DFT results

formula; space group; theory; remark; excess enthalpy over a mechanical mixture of Pmmn HfNi3 and Pmmn HfCu3 [meV per atom]
Hf2CuNi5; Pmm2; HSE06; doubtful: it includes the strain energy of another functional's geometry; -2.565